[HSE06 with spin-orbit coupling] PbBi2Te2Se2 [R-3m]: signed inversion gap at the HSE06 level (positive if normal, negative if inverted) = -0.45 eV, SOC-included electronic gap at the HSE06 level = 0.35 eV, topological energy gap from the HSE06 hybrid functional = 0.35 eV
[HSE06 with spin-orbit coupling] ordered Sr0.5Ca0.5In2SbAs [P21/m]: signed inversion gap at the HSE06 level (positive if normal, negative if inverted) = 0.98 eV, SOC-included electronic gap at the HSE06 level = 0.65 eV
[HSE06 with spin-orbit coupling] Ba1 Sn2 [P-3m1]: signed inversion gap at the HSE06 level (positive if normal, negative if inverted) = -1.50 eV, SOC-included electronic gap at the HSE06 level = 0.00 eV, topological energy gap from the HSE06 hybrid functional = 0.00 eV